First-principles data

r2SCAN+rVV10 gives the reaction Ru(tmm)(CO)3 → C7H5O3Ru* + H* (by C-H scission; Ru(tmm)(CO)3 = tricarbonyl(trimethylenemethane)ruthenium) at a full inhibitor layer of trimethoxy(propyl)silane (bound by Si(nPr)(OMe)3 → SiC6H15O3* + ½ H2; 1.8 per nm²) on bare platinum(111) (1.67 nm² of surface per supercell) (remark: an unconfirmed saddle) a C–H distance between the reacting atoms in the transition state of 1.72 Å, a H–Pt distance between the reacting atoms in the transition state of 2.36 Å and a C–Pt distance between the reacting atoms in the transition state of 1.97 Å.
ωB97M-V/SMD//B3LYP-D4 gives the Si(CH3)(OH)2-OSiH3 + H2O reaction (aqueous, H2SO4-assisted, Si-O cleavage, low-k OSG cluster model) (associative route in 1 M pre-associated etchant with 3 extra explicit solvent waters) (remark: this method missed its lab check) an overall free-energy barrier ΔG‡ (25 °C, largest climb from the reactants or any earlier minimum) of 76.3 kJ/mol and a log10 of the per-bond transition state theory rate in s⁻¹ at 25 °C with 1 M preformed etchant complex of -0.6.
r2SCAN-D4//ωB97X-D3(BJ) gives the Si⁺ + SiCl3 + 2e⁻ product channel in the electron ionization of gas-phase Si(SiCl3) (remark: not checked against measurements) a thermochemical onset at 0 K of 11.00 eV.
r2SCAN-D4//ωB97X-D3(BJ) predicts that the gas-phase dissociative electron attachment e⁻ + SiF2Br → SiF2 + Br⁻ (remark: not checked against measurements) has a thermochemical onset at 0 K of -1.01 eV.
r2SCAN+rVV10 gives H2S on pristine WC(0001) with an outermost W layer (coverage 1.14 per nm², reacted: split into S (on W) and 2 × H (on W), 2 S-H bonds opened) (remark: this method missed its lab check; other products may be lower) a reactive chemisorption energy, gas-phase reference (negative = exothermic) of -5.58 eV.
ωB97M-V//ωB97X-D3(BJ) predicts that the gas-phase dissociative ionization e⁻ + GeMe3(CH2tBu) → GeMe2(CH2tBu) + CH3⁺ + 2 e⁻ (remark: not checked against measurements) has a thermochemical onset at 0 K of 13.13 eV.
PBE0-D3(BJ)//ωB97X-D3(BJ) gives dissociative electron ionisation of an isolated FeBr(CO) molecule into FeBr⁺, neutral CO and 2 outgoing electrons (remark: not checked against measurements) a thermochemical onset at 0 K of 9.57 eV.
rev-vdW-DF2 predicts that the reaction Ta(HN(CH3)2)(N(CH3)2)N* → Ta(N(CH3)2)N* + HN(CH3)2* on N-terminated ε-TaN(10-11) (remark: this method puts whole depositions too far uphill) has a ΔE_rxn (species adsorbed separately) of -0.09 eV.
r2SCAN on HSE06 geometries gives C on O's site in MgO (Fm-3m) (charge +1, spin 3/2, about Oh symmetry, nucleus: C with 6 Mg at 2.25 Å, part of the defect and with the most spin) (remark: in a test radical the isotropic part was over 25% off the all-electron value) a carbon-13 contact hyperfine coupling of 50.7 MHz and an anisotropic ¹³C HFC A_aniso (A∥ = A_iso + 2A_aniso) of 0.00 MHz.
r2SCAN ΔSCF predicts that a Si atom (bonded to 3 O at 1.66 to 1.72 Å and 1 Mo at 2.63 Å; 2.3 Å into the amorphous SiO2 from the electrode's outer plane) in a stack of amorphous SiO2 between Mo(110) electrodes with 1.8 more O per nm² (remark: atoms' shifts narrowly missed their lab check; one small model of the interface; the stack has a lower, rebuilt form; the oxide's binding energies are probably too high) has a Si 2p core-electron binding energy (CEBE) from the Fermi level, with one-line calibration to experiment of 102.03 eV.
rev-vdW-DF2 predicts that ZrCp2 adsorbed on Si-terminated ZrSi2(021) (axes c < a < b) has a nearest surface Si distance from adsorbate Zr of 2.74 Å, a shortest Zr-Zr bond length at the adsorbate/surface interface of 3.55 Å, a maximum Zr-C bond length within the adsorbate of 2.57 Å and a longest C-C bond length in the adsorbate of 1.43 Å.
transition-state theory on r2SCAN+rVV10 gives MoCl5 adsorbed on a full inhibitor layer of butanal (bound by butanal → C4H7O* + ½ H2; 5.6 per nm²) on clean TiN (100) facet (10 Pa gas pressure, 1.78 nm² cell) (remark: not checked against measurements; each molecule is taken to wait as the bound ion; the adsorbed precursor is ionized, so this holds only at about one per cell; with estimated vibrations) a log10(θ) at adsorption-desorption equilibrium for the intact molecule, 400 °C, reactions ignored of -2.6.
ωB97X-D3(BJ) gives gaseous LaHCl2 (name: dichlorohydridolanthanum) a Hirshfeld charge on La of 0.93 e, a Hirshfeld charge on H of -0.27 e and a per-atom Cl Hirshfeld charge of -0.33 e.
DFT (PBEsol) predicts that the (4 3 -1)-oriented surface of molybdenum disilicide (C11b structure, unreconstructed, vicinal to (110), lowest-energy edge termination in PBEsol at midway chemical potentials, whose least coordinated atom is Si with 5 neighbours, stoichiometric) (remark: not checked against measurements) has a surface energy per unit area of 2.55 J/m².
one-shot HSE06 on r2SCAN+rVV10 orbitals and geometries gives a free-standing (001) film of 6 cation layers cut from tetragonal (P42/nmc) HfO2 (indexed on a 3.6 × 3.6 × 5.2 Å cell, with 2 HF taken up on each face per 25 Å² cell) (remark: not checked against measurements) a polymorph energy of the bulk from which the slab was cut, measured from the monoclinic (P21/c) bulk of 155.5 meV per cation.
r2SCAN+rVV10 predicts that the reaction SiH3* + H* → SiH2* + H2(g) (elimination from an adsorbed fragment; the group's H leaves with the other site's H) at an atom of a step's edge and the lower terrace's nearest (Si-SiH3 and C-H) on bilayer-stepped 4H-SiC(000-1), otherwise H-saturated (slab model with a 2.62 nm² lateral cell) has a Bader charge of the reacting C atom at the transition state of -2.56 e and a Bader charge of the reacting Si atom at the transition state of 1.94 e.
r2SCAN meta-GGA predicts that 4H-SiC (P63mc) with a substitutional Sn concentration of 1.3×10²¹/cm³ (2.78% of Si lattice sites) (charge-neutral periodic doping, hexagonal site bonded to 4 carbon atoms, cell fixed to the undoped r2SCAN lattice, dopant site symmetry 3m, no spin-orbit interaction) (remark: not checked against measurements; another form is close in energy, and other methods may prefer it) has a free-carrier-to-dopant ratio n_free/N_dop (carriers in host bands) of 0.00.
r2SCAN meta-GGA predicts that an In atom (neighbours O at 2.06, 2.06, 2.21, 2.23 and 2.23 Å; nearest metal Zn at 3.14 Å; 5.02 Å from the defect) at an O vacancy (charge +1; the missing O was bonded to 2 Ga and 1 Zn; nearest metals Ga at 1.6 Å, Ga at 1.8 Å, Zn at 2.0 Å, Zn at 3.1 Å and Ga at 3.7 Å) in a-InGaZnO4 at a low density of 5.24 g/cm³ (remark: a learned potential made the glass; this form is never the stable one in HSE06) has an integrated s spin density within the atom's PAW sphere of 0.002 electrons, a l = 1 projected spin population in the atom's PAW augmentation sphere of 0.002 electrons and a l = 2 spin population in the atom's PAW augmentation sphere of 0.001 electrons.
ωB97M-V/SMD//B3LYP-D4 gives the second transition state in the aqueous cleavage of the Si-Si bond of Si(OSiH3)(SiH3)(OH)-SiH3 (a cluster model of silicon with oxygen) by OH⁻ (3 further explicit waters, etchant at 1 mol/L, associative path; at this point: Si-Si breaks) a Si-Si Wiberg bond order (bond to the leaving group) of 0.32, an IAO partial charge of the central Si of 1.40 e and an IAO charge on the leaving Si of -0.18 e.
r2SCAN-D4//ωB97X-D3(BJ) predicts that gaseous triaz (name: the neutral radical of the 1,3-diisopropyltriazenido ligand) (remark: this method's mean absolute error is over its lab check's limit) has an adiabatic electron affinity (AEA) of 1.66 eV.
scalar-relativistic r2SCAN gives a free pair of neutral calcium and tin atoms (lowest-energy state found, classical scattering from the repulsive branch, Sn incident on Ca at rest, as a function of laboratory energy) (remark: not checked against measurements) a S_n(E = 396 eV) of 701 eV Å², a S_n(E = 1189 eV) of 1240 eV Å², a S_n(E = 3962 eV) of 2120 eV Å² and a S_n(E = 11886 eV) of 3170 eV Å².
RPBE on r2SCAN geometries predicts that La_Mo at the unstable stacking fault along the 1/2[1-11] slip path on (110) in molybdenum (Im-3m) (remark: not checked against measurements; the reference site may not be converged) has a segregation energy at the site closest to the fault plane (negative = bound) of -1.200 eV.
binary-encounter-Bethe (BEB) theory on Hartree-Fock orbitals with an ωB97M-V threshold predicts that gaseous Hf(NEt2)4 (name: tetrakis(diethylamido)hafnium) (remark: not checked against measurements; Hartree-Fock's electronic state may differ from DFT's) has a Maxwellian electron-impact ionization rate coefficient at T_e = 2 eV of 1.6e-15 m³/s, a Maxwellian electron-impact ionization rate coefficient at T_e = 3 eV of 1.1e-14 m³/s, a Maxwellian electron-impact ionization rate coefficient at T_e = 5 eV of 6.9e-14 m³/s and a Maxwellian electron-impact ionization rate coefficient at T_e = 10 eV of 3.6e-13 m³/s.
r2SCAN ΔSCF on r2SCAN+rVV10 geometries predicts that an O atom (in C4H10AlO4; bonded to O and Al) of the adsorbed product of the step O-AlMe(OiPr)* + O3 → O-Al(OiPr)(OOOMe)* (earlier: AlMe2(OiPr) monomer binds at O-H and loses Me as CH4) on α-cristobalite SiO2(101) with 4.9 single silanols per nm² (coverage 0.61 per nm²) (remark: not checked against measurements; the product may have lower forms) has an initial-state term of ΔE_B(O 1s) relative to O bonded to O in gaseous O3 of -1.83 eV.